Simulation summary

## ordered CdSe0.625Te0.375 (space group P3m1), neutral Cd-site vacancy (V_{Cd}) (site 2 of 8), cell size N_atoms = 48
WC results
remark: doubtful
total spin magnetic moment of the cell: 0.396 μ_B
max. atomic spin moment m_s: 0.095 μ_B

## HfSn3S6Se2 (space group P3m1), neutral Sn self-interstitial (Sn_{i}), cell size N_atoms = 36
SCAN+rVV10 results
remark: doubtful: the moment doesn't fit the electron count, so bands are partly filled on this k-mesh
total spin magnetic moment of the cell: 0.625 μ_B
max. atomic spin moment m_s: 0.033 μ_B

## CaSeO3 (calcium selenite) (space group P21/c), substitutional Sb on the Se site (Sb_{Se}), 1 of 8 replaced
r2SCAN+D4 results
total spin magnetic moment of the cell: 1 μ_B
max. atomic spin moment m_s: 0.167 μ_B

## Sr3Al2As4 (space group C2/c), substitutional Pb on the Al site (Pb_{Al}), 1 of 8 replaced
MS-PBEl results
total spin magnetic moment of the cell: 0.997 μ_B
max. atomic spin moment m_s: 0.105 μ_B